Calculated properties

Within HSE, O on N's site in wurtzite AlN [P63mc] is found to have a charge-state transition level (+/−) referenced to the VBM of 5.14 eV and a charge-state transition level (+/−) under the CBM of 0.46 eV.
Within r2SCAN with HSE06 band edges, a H interstitial defect in triclinic SrBi6O4(PO4)4 [#2] is found to have a charge-state transition level (+/−) referenced to the VBM of 3.61 eV and a charge-state transition level (+/−) under the CBM of 1.32 eV.